| Crystal | Symmetry | Functional | Remark | Formation energy referenced to the P21/c phases of SnGeS$_{3}$ and SnGeTe$_{3}$ [meV atom⁻¹] |
|---|---|---|---|---|
| Sn$_{2}$Ge$_{2}$Te$_{3}$S$_{3}$ | P2$_{1}$, no. 4 | optB88-vdW | doubtful: it includes the strain energy of another functional's geometry | 24.10 |